Calculations on PdAlO2 in R-3m with mBEEF yield a volume of 10.3 Å³ per atom.